Simulation summary

r2SCAN run on amorphous mixed oxide of indium, gallium and zinc in the atomic proportions 2:1:3, Zn atom (bonded to 4 O; 3.40 Å from the defect) at an O vacancy holding one H (charge -1; as H on metal; the missing O was bonded to 3 In; nearest metals In at 2.1 Å, In at 2.6 Å, In at 2.6 Å, Ga at 2.6 Å and Ga at 3.1 Å) (remark: not checked against measurements; a learned potential made the glass; the structure isn't a minimum in HSE06; it may ionize in a larger cell; metals trap two of the electrons, and in HSE06 such forms are almost never as stable as charge +1; without the cell's charged background, about 0.2 eV higher per unit of positive charge; with the core hole its sign may differ) finished: initial-state Zn 1s binding-energy shift (relative to its element's mean in the defect-free film) = 0.23 eV, initial-state Zn 1s binding-energy shift (relative to the same atom without the defect) = 0.03 eV
r2SCAN run on amorphous ternary oxide containing gallium and zinc in a mole ratio of 1 to 2, Zn atom (bonded to 4 O; 3.81 Å from the defect) at an O vacancy holding one H (charge -1; as H on metal; the missing O was bonded to 4 Zn; nearest metals Zn at 1.8 Å, Zn at 1.8 Å, Zn at 2.0 Å, Zn at 2.2 Å and Ga at 3.1 Å) (remark: not checked against measurements; a learned potential made the glass; it may ionize in a larger cell; metals trap two of the electrons, and in HSE06 such forms are almost never as stable as charge +1; without the cell's charged background, about 0.2 eV higher per unit of positive charge; with the core hole its sign may differ) finished: initial-state Zn 1s binding-energy shift (relative to its element's mean in the defect-free film) = -0.37 eV, initial-state Zn 1s binding-energy shift (relative to the same atom without the defect) = -0.05 eV